Task: estimate the PBEsol result for Zn2Cd2S2SeTe (space group Amm2).
Answer: mean electron effective mass 0.09 electron masses

Task: estimate the LDA result for CaV2O6 (space group C2/m) (remark: doubtful).
Answer: mean electron effective mass 2.03 electron masses

Task: estimate the PBEsol result for CdPb4Te2Se3 (space group Cm, #8) (remark: doubtful: the gap is so narrow that the bands may be inverted).
Answer: mean electron effective mass 0.20 electron masses

Task: estimate the r2SCAN+D4 result for ordered As2Te1.5S1.5 (space group Cm, #8) (remark: doubtful).
Answer: mean electron effective mass 0.28 electron masses

Task: estimate the rSCAN result for Sr2Ca2Sb2S (space group I4/mmm).
Answer: mean electron effective mass 0.28 electron masses

Task: estimate the r2SCAN result for LaSrO2Br (space group I4mm, #107).
Answer: mean electron effective mass 0.49 electron masses

Q: What does HSE06 give for ZnInSiN3 (space group Cc)?
A: The mean electron effective mass is 0.26 electron masses.

Task: estimate the GAM result for MgBe2Zn2S5 (space group R3m, #160) (-3% biaxial strain in the (10-10) plane, other dimensions held).
Answer: mean electron effective mass 0.47 electron masses